cubic tantalum(IV) carbide (TaC) [Fm3̄m], Mn atom occupying a Ta lattice site (Mn(Ta)), rich limits set by the pure elements or spontaneous vacancies, ignoring other compounds | r2SCAN (remark: not checked against measurements) | Mn impurity formation energy in the Ta-rich limit, referenced to bulk Mn: 1.03 eV | Mn impurity formation energy in the C-rich limit, referenced to bulk Mn: 0.40 eV
cubic AlIr [Pm3̄m], one S atom captured by the Al monovacancy, S next to 6 Ir and 2 Al, including the vacancy's formation, S taken from S2 gas, removed Al referred to the pure element | r2SCAN+rVV10 on rescaled r2SCAN geometries (remark: not checked against measurements; the real crystal is probably full of vacancies, unlike this ideal one) | solution energy E_sol excluding zero-point energy: 4.23 eV | impurity solution energy after r2SCAN zero-point correction: 4.26 eV
organosilicate glass (SiCOH) in porous form (methyl:Si = 2:3, cell formula Si₂₇C₁₈O₄₅H₅₄), one Kr atom, at one cell's lowest site, centred 3.15 Å from the nearest atom of the undisturbed glass, closest contact Kr to H 3.21 Å | r2SCAN+rVV10 (remark: not checked against measurements; the glass is a bond-switching model) | gas insertion energy E_ins (w.r.t. the free gas, negative for binding): -0.24 eV | ΔZPE of dissolution: 0.01 eV
interstitial Sn in amorphous InGaZnO₄, charge +4, Fermi level at mid-gap, mean over cells' lowest sites | r2SCAN+rVV10 on r2SCAN geometries (remark: not checked against measurements; a learned potential made the glass) | solution energy with respect to elemental bulk Sn: -3.59 eV | formation energy with μ_Sn set to the energy of an isolated Sn atom: -6.97 eV